Simulation summary

[r2SCAN] MnPt4 (P2/m): K_0 = 233 GPa
[r2SCAN] Cd2Hf5N4 (P63/mmc): density ρ = 12.40 g/cm³, formation energy with respect to competing phases = 33 meV atom⁻¹, crystal binding energy relative to isolated atoms = 6.22 eV/atom, electronic density of states at the Fermi level N(E_F) = 0.27 per eV per atom